Computed values

amorphous InGaZnO$_{4}$ quenched at 270 K/ps, Zn atom (bonded to 4 O at 1.88 to 2.11 Å), defect-free, quenched sample 7; r2SCAN with semicore states (remark: such values missed their lab check; a learned potential made the glass); C_Q (e²qQ/h) of ⁶⁷Zn: 24.8 MHz